Computed values

Task: estimate the r2SCAN-D4/SMD//B3LYP-D4 result for the cleavage of the Si–O bond by aqueous OH⁻ in the SiF3-OSi(OH)2F cluster model of SiO2 (associative pathway, 3 additional explicit waters, etchant concentration 1 mol/L) (remark: this method missed its lab check).
Answer: ΔGRC relative to isolated reactants (T = 25 °C) -38.5 kJ/mol, Gibbs free energy of the first intermediate (adduct) relative to the separated reactants at 25 °C -43.1 kJ/mol, ΔG(TS2, 2 H transfers) vs. separated reactants at 25 °C -49.8 kJ/mol, ΔG of the second intermediate vs. separated reactants (adduct, 25 °C) -95.6 kJ/mol, TS3 free energy referenced to the free reactants (Si-O bond making, 25 °C) -55.6 kJ/mol and relative free energy ΔG of the adduct INT3 at 25 °C with the separated reactants as reference -66.7 kJ/mol

Q: What does r2SCAN-D4/SMD//B3LYP-D4 give for WO2(OH)–OWO2OH + H2O (aqueous W–O cleavage assisted by NH3, WO3 cluster model) (extra explicit H2O: 3, etchant: 1 mol/L, reaction type: hydrolysis) (remark: this method missed its lab check; includes the metal's uptake of water; the metal may hold too few waters; forms with a further bridge, which can be much lower, were left out)?
A: The ΔGRC relative to isolated reactants (T = 25 °C) is -94.9 kJ/mol, the activation free energy ΔG‡ for breaking the W-O bond at 25 °C (referenced to infinitely separated reactants) is -52.1 kJ/mol and the product-complex free energy at 25 °C, referenced to the free reactants is -64.5 kJ/mol.

Q: What does PBE0-D3(BJ)/SMD//B3LYP-D4 give for the aqueous cleavage of the Si-N bond of SiF3-N(SiH3)2 (a cluster model of silicon nitride) by water (helped by NH4⁺) (associative pathway, 3 additional explicit waters, etchant concentration 1 mol/L) (remark: this method missed its lab check)?
A: The ΔGRC relative to isolated reactants (T = 25 °C) is 33.0 kJ/mol, the relative Gibbs energy of TS1 (Si-O formation, 25 °C, separated reactants taken as zero) is 43.8 kJ/mol, the Gibbs free energy of the first intermediate (adduct) relative to the separated reactants at 25 °C is 15.9 kJ/mol, the ΔG of the second intermediate vs. separated reactants (adduct, 25 °C) is 14.5 kJ/mol, the ΔG(TS3, H transfer) vs. separated reactants at 25 °C is 36.4 kJ/mol and the relative free energy ΔG of the adduct INT3 at 25 °C with the separated reactants as reference is 18.8 kJ/mol.

Q: What does ωB97M-V/SMD//B3LYP-D4 give for the cleavage of the W–O bond by aqueous OH⁻ in the WO2(OH)-OWO2OH cluster model of WO3 (extra explicit H2O: 2, etchant: 1 mol/L, reaction type: hydrolysis) (remark: this method missed its lab check; includes the metal's uptake of water; the metal may hold too few waters; forms with a further bridge, which can be much lower, were left out)?
A: The ΔGRC relative to isolated reactants (T = 25 °C) is -100.4 kJ/mol, the activation free energy ΔG‡ for breaking the W-O bond at 25 °C (referenced to infinitely separated reactants) is -87.8 kJ/mol and the product-complex free energy at 25 °C, referenced to the free reactants is -93.3 kJ/mol.